Simulation summary

Compound, Space group, Functional, Result
Na₄PuO₄(OH)₃·2H₂O, #2, r²SCAN, electron density of states mass 14 m_e; effective density of conduction states at 300 K 1.3e+21 per cm³; distance to the next conduction band of its spin 0.00 eV; distance to the conduction bottom of the other spin 0.07 eV; hole mass 42 m_e; hole density of states mass 19 m_e
NbWS4, Pm, r²SCAN+rVV10, colour CIELAB (L*) 64; colour CIELAB (a*) -3; colour CIELAB (b*) -6; colour CIELAB (C*) 7
Mg₈PdPt₂, #71, r²SCAN, plasma frequency 5.30 eV; rms Fermi velocity 7.94 ×10⁵ m/s; resistivity times mean free path 14.6 ×10⁻¹⁶ Ω m²; lowest plasma frequency 3.86 eV; highest plasma frequency 6.19 eV; resistivity times mean free path along best axis 11.4 ×10⁻¹⁶ Ω m²
Ta₄GeB₂As, #187, r²SCAN, states at Fermi level with spin-orbit coupling 0.44 per eV per atom
La₂Pd₃AgGa₄, #115, r²SCAN, plasma frequency 4.48 eV; rms Fermi velocity 4.92 ×10⁵ m/s; resistivity times mean free path 12.6 ×10⁻¹⁶ Ω m²; lowest plasma frequency 3.30 eV; highest plasma frequency 4.96 eV; resistivity times mean free path along best axis 10.0 ×10⁻¹⁶ Ω m²
Cs₂Sr(SeO₃)₂, #166, r²SCAN, field gradient Vzz (Cs) 1.12 ×10²¹ V/m²; field gradient's asymmetry (Cs) 0.00; quadrupole coupling size (Cs) 0.093 MHz; highest NQR line (Cs) 0.020 MHz; field gradient Vzz (Sr) -2.52 ×10²¹ V/m²; field gradient's asymmetry (Sr) 0.00
NiPd₄In, #12, r²SCAN, formation energy -0.26 eV/atom
Pd₃PtSb, #12, r²SCAN, "electrons per atom (filled shells, Pd 4d) 9.4; band centre from the Fermi level (filled shells, Pd 4d) -2.74 eV; electrons per atom (filled shells, Pt 5d) 9.1; band centre from the Fermi level (filled shells, Pt 5d) -3.08 eV; electrons per atom (filled shells, Sb 5s) 1.5; band centre from the Fermi level (filled shells, Sb 5s) -10.33 eV"